Computed values

When K2Fe2O3 in P21/c is calculated with r2SCAN+U, the calculated density is 3.69 g/cm^3 and the energy above the convex hull of competing phases is 129 meV atom⁻¹.
When Y2Ge3N4 in P21 is calculated with r2SCAN, the calculated density is 5.29 g/cm^3, the energy above the convex hull of competing phases is 265 meV atom⁻¹ and the cohesive energy per atom is 5.01 eV per atom.
We ran r2SCAN on BCr₅ in Pmmn and found that its calculated density is 6.63 g/cm^3, its energy above the convex hull of competing phases is 21 meV atom⁻¹, its cohesive energy per atom is 4.06 eV per atom and its electronic DOS g(EF) is 0.29 per eV per atom.
We ran r2SCAN+rVV10 on CuInAlTe4 in P21 and found that its calculated density is 5.49 g/cm^3, its energy above the convex hull of competing phases is 17 meV atom⁻¹ and its cohesive energy per atom is 3.30 eV per atom.
When F₆SrTe in P-1 is calculated with r2SCAN, the calculated density is 4.26 g/cm^3, the energy above the convex hull of competing phases is 5 meV atom⁻¹ and the cohesive energy per atom is 4.17 eV per atom.
We ran r2SCAN+U on Cr₂O₃ (chromium(III) oxide) in P321 and found that its calculated density is 5.20 g/cm^3 and its energy above the convex hull of competing phases is 36 meV atom⁻¹. In the lab, Cr2O3 (hexagonal, R-3c) shows a density of 5.2 g/cm³.
When CrCs₁₀FN₁₅O₅ in P1 is calculated with r2SCAN+rVV10, the calculated density is 3.82 g/cm^3, the energy above the convex hull of competing phases is 28 meV atom⁻¹ and the cohesive energy per atom is 4.00 eV per atom.
We ran r2SCAN+U+rVV10 on Cr₂O₁₁Ru₂ in R32 and found that its calculated density is 4.16 g/cm^3 and its energy above the convex hull of competing phases is 70 meV atom⁻¹.
We ran r2SCAN+rVV10 on AgGaSn₇ in P-43m and found that its calculated density is 6.11 g/cm^3, its energy above the convex hull of competing phases is 80 meV atom⁻¹, its cohesive energy per atom is 3.31 eV per atom and its electronic DOS g(EF) is 0.13 per eV per atom.
We ran r2SCAN on Ag₄O₅Ru in C2/c and found that its calculated density is 7.26 g/cm^3, its energy above the convex hull of competing phases is 7 meV atom⁻¹, its cohesive energy per atom is 3.67 eV per atom and its electronic DOS g(EF) is 0.18 per eV per atom.
When CuHf₂O₅ in P-1 is calculated with r2SCAN, the calculated density is 8.25 g/cm^3, the energy above the convex hull of competing phases is 208 meV atom⁻¹ and the cohesive energy per atom is 6.69 eV per atom.
When InSbSn₂ in Pmmn is calculated with r2SCAN+rVV10, the calculated density is 5.63 g/cm^3, the energy above the convex hull of competing phases is 45 meV atom⁻¹, the cohesive energy per atom is 3.15 eV per atom and the electronic DOS g(EF) is 0.01 per eV per atom.